CaSn4Te5(001) in I4/mmm, #139 / r²SCAN+rVV10 / E_surf: 0.35 J/m^2